{"formula": "amorphous HfO2 with 6.7 OH per nm²", "case": "reaction C2H5S* + H2O → EtSH + OH* at a full inhibitor layer of ethanethiol (bound by EtSH + OH* → C2H5S* + H2O; 3.3 per nm²), 1.19 nm² cell, gas at 10 Pa", "xc": "transition-state theory on ωB97M-V//r²SCAN+rVV10", "remark": "r2SCAN+rVV10 missed its lab check on layers' densities and losses; one patch of a glass that a learned potential made; the reference surface relaxed to a lower form", "E_a,des of the gaseous product at 250 °C (Arrhenius) [eV]": 0.63, "log10(k_des/s⁻¹) of the gaseous product at 250 °C": 11.1}
{"formula": "methylated amorphous SiO2 (a model of SiOCH), with 2.8 Si-CH3 and 1.4 OH per nm²", "case": "reaction O-H* + Co(iPr-amd)2 → O-Co(iPr-amd)* + HiPr-amd (Co(iPr-amd)2 = bis(N,N'-diisopropylacetamidinato)cobalt) at a full inhibitor layer of (dimethylamino)trimethylsilane (bound by SiMe3(NMe2) + H* → SiC3H9* + C2H7N; 0.7 per nm²), 1.45 nm² cell, gas at 10 Pa", "xc": "transition-state theory on optB88-vdW//r²SCAN+rVV10", "remark": "not checked against measurements; its electronic state is in doubt; one patch of a glass that a learned potential made; the slab may have a lower form; with estimated vibrations", "E_a,des of the gaseous product at 250 °C (Arrhenius) [eV]": 1.33, "log10(k_des/s⁻¹) of the gaseous product at 250 °C": 6.7}